| formula | symmetry | lab value | method | calculated band gap [eV] |
|---|---|---|---|---|
| PbSe | R3m | PbSe (Fm-3m): band gap = 0.28 eV (direct) | DFT-LDA | 1.3 |